Simulation summary

Compound, Space group, Method, ΔH_mix relative to SrBiVO5 (P-1) and SrSbVO5 (P-1) [meV/atom], Hole conductivity effective mass (directional harmonic mean) [m₀]
triclinic Sr2BiSbV2O10, "P1, No. 1", PBEsol, -2.745, 1.920